When As1 Ba1 Cd1 F1 in P4/nmm is calculated with r2SCAN+rVV10, the K0 is 53 GPa.
When Ni1 P1 W1 in P-62m is calculated with PBEsol, the K0 is 279 GPa.
When TiNb3V8B8C4 in Cmmm is calculated with r2SCAN, the K0 is 286 GPa.
We ran r2SCAN on TiTaVC2 in R3m and found that its K0 is 249 GPa.
We ran r2SCAN+rVV10 on TeO3 (tellurium(VI) oxide) in P6322 and found that its K0 is 168 GPa.
When In1 Pd4 Sn1 in Pmc21 is calculated with r2SCAN, the K0 is 145 GPa.
When Co1 Si3 Ta8 in P4/nnc is calculated with r2SCAN, the K0 is 227 GPa.
We ran r2SCAN on Ta5WC3 in P3m1 and found that its K0 is 281 GPa.
We ran r2SCAN on Ga4 O20 Ti7 in C2/m and found that its K0 is 197 GPa.
We ran r2SCAN on ordered CaGe0.75Si0.25 in Pmm2 and found that its K0 is 53 GPa.
We ran r2SCAN on trirutile-type Al2TeO6 and found that its K0 is 228 GPa.
When B8 C4 Sc2 Ti2 V3 W5 in Amm2 is calculated with PBEsol, the K0 is 288 GPa.
When Hf3 P1 in Cmcm is calculated with r2SCAN, the K0 is 141 GPa.
We ran r2SCAN on Al2 Dy1 Si1 in Cmcm and found that its K0 is 89 GPa.
We ran r2SCAN on Hf1 In2 Rh1 Ru2 in P4/mmm and found that its K0 is 187 GPa.
When Sr5Cd3Sb3F7 in P4/nmm is calculated with r2SCAN+rVV10, the K0 is 56 GPa.